amorphous In-Ga-Zn oxide (In:Ga:Zn = 2:1:1), O atom (bonded to 2 In and 1 Ga; to 3 In and 1 Ga without the defect; 2.30 Å from the defect) at an O vacancy (charge 0; the missing O was bonded to 2 In and 1 Ga; nearest metals Ga at 1.6 Å, In at 1.9 Å, In at 2.6 Å, Zn at 2.7 Å and Zn at 2.9 Å) by LAK on r²SCAN geometries (remark: such values missed their lab check; a learned potential made the glass; the sign means little, as η is near 1) -> quadrupole coupling C_Q of ¹⁷O 3.86 MHz
freestanding Hf0.5Zr0.5O2 membrane with (-111) faces and 6 cation layers, derived from the monoclinic P21/c polymorph, Hf and Zr in alternate planes, bare, doped with 2 Gd for Hf and 1 O vacancy per 44 Å² cell, dopants in the second cation layer by PBEsol on r²SCAN+rVV10 geometries (remark: not checked against measurements; includes a move of the O vacancy to the surface) -> solution energy (taking up bixbyite Gd2O3 and giving off monoclinic HfO2) 0.178 eV per Gd, change on doping in the vacuum-level step (face near the dopants minus far face) -0.33 eV
CH3CH(CH3)NC(CH2)NC(CH3)CH3* → CH3CH(CH2)NC(CH2)NC(CH3)CH3* + H* on Ni/Si-terminated NiSi(111) by harmonic transition-state theory on rev-vdW-DF2 (remark: this method missed its lab check on barriers) -> log10 of the forward rate constant in s⁻¹ (200 °C) -4.2, log10 of the forward rate constant in s⁻¹ (300 °C) -1.2, log10 of the forward rate constant in s⁻¹ (400 °C) 0.9
rutile MgF2 in P42/mnm, P on F's site by HSE06 hybrid DFT (remark: the host's gap may be too narrow) -> transition level above valence band (+4/+3) 2.96 eV, transition level below conduction band (+4/+3) 6.51 eV, transition level above valence band (+3/+2) 3.52 eV, transition level below conduction band (+3/+2) 5.95 eV, transition level above valence band (+2/+1) 4.85 eV, transition level below conduction band (+2/+1) 4.62 eV
the reaction SiHF2* → SiF2* + H* on Si-terminated C49-TiSi2(021) (axes a < c < b) by optB88-vdW//rev-vdW-DF2 (remark: not checked against measurements) -> reaction energy (each species adsorbed separately) -0.18 eV
a-In–Ga–Zn–O with cation ratio In:Ga:Zn = 1:3:6, Zn atom (bonded to 5 O; to 4 O without the defect; 3.95 Å from the defect) at an O vacancy holding one H (charge -1; as H on metal; the missing O was bonded to 1 In, 1 Ga and 1 Zn; nearest metals Ga at 2.1 Å, Zn at 2.3 Å, Zn at 3.1 Å, In at 3.4 Å and Zn at 3.5 Å) by r2SCAN meta-GGA (remark: not checked against measurements; a learned potential made the glass; it may ionize in a larger cell; metals trap two of the electrons, and in HSE06 such forms are almost never as stable as charge +1; without the cell's charged background, about 0.2 eV higher per unit of positive charge; with the core hole its sign may differ) -> initial-state Zn 1s binding-energy shift (relative to its element's mean in the defect-free film) -0.29 eV, initial-state Zn 1s binding-energy shift (relative to the same atom without the defect) -0.33 eV
electron-attachment-induced dissociation of gaseous SiH2(thf) into H and a loose complex of fragments with overall formula SiH(thf)⁻, thf: tetrahydrofuran by B2GP-PLYP-D3(BJ)//ωB97X-D3(BJ) (remark: not checked against measurements) -> thermochemical threshold energy at 0 K 2.69 eV
clean a-InGaZnO4 slab, Si atom (in a molecule with no bond to the surface; bonded to 3 H and Si; one of 2 alike) of intact adsorbed Si2H6, coverage 0.86 per nm² by HSE06 ΔSCF on r²SCAN+rVV10 geometries (remark: its lab check passed, but had no case like this; one small patch, and a learned potential made the glass; at best metastable, as a reacted form is lower) -> core-level Si 2p3/2 binding energy (from the vacuum level of the adsorbate-free surface, calibrated to one measured line) 106.02 eV
B1 N1 in F-43m, Mo_i center by DD-RSH-CAM (remark: a lower state may be missing; this method missed its lab check) -> lowest stable charge -2 e
freestanding (100) film of orthorhombic TiO2 (brookite, space group Pbca) with a thickness of 3 cation layers, indexed on a 9.2 × 5.4 × 5.1 Å cell, bare by one-shot HSE06 on r²SCAN+rVV10 orbitals and geometries (remark: not checked against measurements; these methods wrongly put other TiO2 phases below rutile) -> energy relative to the bulk rutile (P42/mnm) phase 517.6 meV per cation, energy of the crystal that it was cut from relative to the bulk rutile (P42/mnm) phase -42.7 meV per cation
bare TiN(100), reaction HfCp(OMe)3 → Hf(C5H5)(OMe)2* + OMe* (HfCp(OMe)3 = (cyclopentadienyl)trimethoxohafnium), 1.16 nm² cell by r²SCAN+rVV10 (remark: this method missed its lab check on barriers; crowded by its periodic images) -> activation barrier (from the adsorbed state) 1.42 eV, transition-state energy (relative to the separated reactants) -1.98 eV
low quartz (SiO2), N_O–Cu_i, charge -1, spin 1/2, about C1 symmetry, nucleus: O with 2 Si at 1.59 to 1.65 Å, 3.7 Å from the atom with the most spin by HSE06 hybrid DFT (remark: this charge is never the stable one) -> principal ¹⁷O hyperfine value (smallest in size) -8.10 MHz, principal ¹⁷O hyperfine value (middle in size) -8.22 MHz, principal ¹⁷O hyperfine value (largest in size) -12.2 MHz, core-polarization part of the isotropic ¹⁷O hyperfine coupling 0.65 MHz
amorphous SiO2/amorphous InGaZnO4 heterostructure, In atom (bonded to 5 O at 1.98 to 2.24 Å; 2.9 Å from the defect's centre; 0.2 Å into the amorphous SiO2 from the interface) at an O vacancy with added H (charge +1; 0.4 Å into the amorphous SiO2 from the interface) in a stack by HSE06 hybrid DFT (remark: one small model of the interface) -> intrinsic-atomic-orbital (IAO) charge of In (ground state) 1.28 e
bare (-111) surface of the monoclinic polymorph of HfO2, ordered monolayer of the amine C12H27N (R-NH2 → RNH2*, R = dodecyl), 2.29 molecules per nm², 1 per cell by rev-vdW-DF2 (remark: this kind of calculation missed its lab check; such changes were mostly too negative) -> change in work function on coating (the step in the vacuum level, with no band bending) -1.70 eV
(001) MgO/BeO superlattice in the rock-salt structure, 3 and 1 cation planes in turn, stress-free by DFT-LDA (remark: not checked against measurements) -> energy relative to 0.75 rock-salt MgO + 0.25 wurtzite BeO 299.6 meV per formula unit
a-In–Ga–Zn–O with cation ratio In:Ga:Zn = 5:1:3, In atom (with a share of the trapped electrons; neighbours O at 2.09, 2.12 and 2.24 Å; nearest metal In at 2.98 Å; 1.62 Å from the defect) at an O vacancy (charge 0; the missing O was bonded to 2 In, 1 Ga and 1 Zn; nearest metals In at 1.6 Å, In at 2.0 Å, Zn at 2.5 Å, Ga at 2.8 Å and Zn at 3.6 Å) by r2SCAN meta-GGA (remark: a learned potential made the glass) -> gain of s electrons in the atom's sphere (relative to the same atom without the defect) 0.15
clean InN(0001) surface with indium adatoms in a (2×2) arrangement, reaction H2(g) → H* + H* (dissociative adsorption; H goes to the In adatom and H to the In rest atom) at an adatom and the nearest rest atom (bare In and bare In), 1.30 nm² cell by RPBE//r²SCAN+rVV10 (remark: not checked against measurements; its electronic state is in doubt; the path was followed in a higher electronic state) -> reaction energy (from the separated reactants to the product) -0.30 eV
gas-phase dissociation MoCp(allyl)(CO) → MoCp(allyl) + CO by B2GP-PLYP-D3(BJ)//ωB97X-D3(BJ) (remark: not checked against measurements; a ground state's spin is unsure) -> bond dissociation energy at 0 K 2.22 eV
amorphous In-Ga-Zn oxide (In:Ga:Zn = 4:2:3), H atom (of a hydroxyl; nearest O at 0.984 and 1.78 Å; its O has In at 2.24 Å (which has 5 O), In at 2.26 Å (6 O), In at 2.32 Å (6 O)) at interstitial H (charge -1; as a hydroxyl; nearest metals In at 2.3 Å, Zn at 2.5 Å, In at 2.6 Å, Zn at 2.8 Å and In at 2.9 Å) by LAK on r²SCAN geometries (remark: such values missed their lab check, which had only other elements; a learned potential made the glass; metals trap two of the electrons, and in HSE06 such forms are almost never as stable as charge +1; includes a lasting rearrangement of the glass) -> quadrupole coupling C_Q of ²H 0.237 MHz, field-gradient asymmetry η 0.02
2H-MoS2, B_i center, in the growth that favours it most, with chemical potentials relative to the elements of -0.2 eV for B by r²SCAN+rVV10 with HSE06 band edges (remark: a lower state may be missing; not checked against measurements) -> formation energy with Fermi level at valence band top (charge +3) 2.73 eV, formation energy with Fermi level at valence band top (charge +2) 2.85 eV, formation energy with Fermi level at valence band top (charge +1) 2.98 eV, formation energy with Fermi level at valence band top (charge 0) 3.75 eV, formation energy with Fermi level at valence band top (charge -1) 4.33 eV, formation energy with Fermi level at valence band top (charge -2) 5.76 eV
BaNb7O9 in P4/mmm, r2SCAN structure by r²SCAN+SOC + Boltzmann transport with a constant mean free path (remark: the same calculation in r2SCAN missed its lab check; so anisotropic that a polycrystal's value can lie far from the mean) -> ordinary weak-field Hall coefficient at 295 K (negative if electron-like) (field along a) 4.09 ×10⁻¹⁰ m³/C, ordinary weak-field Hall coefficient at 295 K (negative if electron-like) (field along c) -5.26 ×10⁻¹⁰ m³/C, ordinary weak-field Hall coefficient at 295 K (negative if electron-like) (averaged over directions) 0.975 ×10⁻¹⁰ m³/C
H2O/2OH defect from one additional water molecule in amorphous In-Ga-Zn-O (cation composition 3:2:1), at a site beside a void where it rests at charge 0 as two hydroxyls, with O bonded to Ga at 1.88 Å, In at 2.24 Å, and O bonded to Ga at 1.98 Å, In at 2.19 Å, In at 2.37 Å, Fermi level at the conduction band minimum, against water vapour by DD-PBE0 (remark: a learned potential made the glass; not checked against measurements, and a related check on crystals missed; without dispersion; one site in one model) -> formation energy (charge 0) -1.10 eV
Si(100)-(2×1) passivated with one H per dimer atom (two per dimer), etch step (*Si)2(*SiH)SiF + H2O2(g) → (*Si)(*SiH)SiF(OH) + *Si(OH) (H2O2 breaking the Si-Si back bond), 1.18 nm² cell by RPBE//r²SCAN+rVV10 (remark: not checked against measurements) -> adsorption energy before reaction (negative if bound) 0.10 eV, reaction energy (from the separated reactants to the product) -3.45 eV
gas-phase reaction Mo(NtBu)2(StBu)2 + NH3 → Mo(NtBu)2(NH2)(StBu) + tBuSH by ωB97M(2)//PBE0-D3(BJ) (remark: not checked against measurements; the barrier from the reactants' complex may be much higher) -> activation enthalpy at 298 K (one step, from separated reactants) 89.8 kJ/mol